First-principles data

Calculations on an O vacancy near where SiO₂ meets the (11-20) face of 4H-SiC (5.0 Å into the amorphous SiO2 from interface 1, total charge 0, reaction: Si-Si + H2 → Si-H + H-Si) with r2SCAN+rVV10 + transition-state theory with a kT/h prefactor (remark: one path at one site in one model; not checked against measurements) yield a log10 of the zero-point-corrected forward rate per second (at 125 °C) of -11.3, a log10 of the zero-point-corrected forward rate per second (at 400 °C) of -1.2, a log10 of the zero-point-corrected reverse rate per second (at 125 °C) of -23.2 and a log10 of the zero-point-corrected reverse rate per second (at 400 °C) of -8.2.